First-principles data

Task: estimate the HSE06 result for Sn2GeC5 (space group P3m1).
Answer: cell volume per atom 12.5 Å^3/atom

Task: estimate the HSE06 result for La2AsTe (space group P4/mmm).
Answer: Debye temperature from elastic wave velocities 253.8 K

Task: estimate the PET-OMAD-S (machine-learned potential) result for Ga4Al2BSb7 (space group R3m).
Answer: cell volume per atom 27.1 Å^3/atom

Task: estimate the GAM result for PbCdSe2 (space group P4/nmm).
Answer: cell volume per atom 29.5 Å^3/atom

Q: What does HISS give for CuC2N2O2 (space group P-1) (remark: not the ground state)?
A: The maximum spin magnetic moment on a single atom is 0.798 Bohr magnetons.

Task: estimate the mBJ result for In2Ga2AsP2Sb (space group P2).
Answer: computed bandgap energy 0.73 eV

Task: estimate the r2SCANh+SOC result for Rb2ThPbSeS3 (space group Pm).
Answer: computed bandgap energy 2.65 eV

Q: What does r2SCAN+SOC give for Ti2In (space group Cmcm)?
A: The average DOS within approximately ±0.2 eV of the Fermi level is 0.859 states/eV per atom.

Q: What does r²SCAN give for cubic Laves phase NbCo2 (+1% uniaxial strain along [111])?
A: The lowest zone-center optical phonon frequency (negative if imaginary) is -79.53 cm^-1.

Q: What does r²SCAN give for HfNb3N4 (space group Pmmm) (on the lattice of HfZr3N4)?
A: The average nearest-neighbor distance is 2.244 Å and the mean Nb-site bond distance (CN = 6) is 2.294 Å.

Task: estimate the TM result for BaPtBiO6 (space group P312).
Answer: ΔH_f -1.28 eV per atom

Q: What does SevenNet-l3i5 (machine-learned potential) give for GaAl2BSb4 (space group Pm)?
A: The Voigt–Reuss–Hill shear modulus is 21.54 GPa, the Young's modulus (Voigt–Reuss–Hill average) is 56.82 GPa, the frequency of the highest optical mode at Γ in the computed cell is 420.7 cm^-1, the enthalpy of mixing ΔH_mix from the Pmm2 end members GaAl3Sb4 and GaB3Sb4 is 54.13 meV per atom, the ν_VRH is 0.319 and the Vickers hardness predicted by an empirical model is 3.252 GPa.

Task: estimate the PET-OMAD-S+D3(BJ) (machine-learned potential) result for SiBiSe3 (space group P-31m).
Answer: lowest zone-center optical phonon frequency (negative if imaginary) 21.87 cm^-1

Task: estimate the SevenNet-l3i5 (machine-learned potential) result for Rb2MgCdF6 (space group Fm-3m) (+1.5% biaxial strain in the (001) plane).
Answer: cell volume per atom 16.2 Å^3/atom

Q: What does PBEsol give for Rh2CdHg3 (space group Cmmm)?
A: The lowest zone-center optical phonon frequency (negative if imaginary) is 67.67 cm^-1.

Q: What does PBEsol give for MgYPdRh (space group F-43m) (on the lattice of MgYPdAu) (remark: doubtful: the average over energy may be far from the value at the Fermi level itself, and can even change the other way)?
A: The average DOS within approximately ±0.2 eV of the Fermi level is 0.490 states/eV per atom.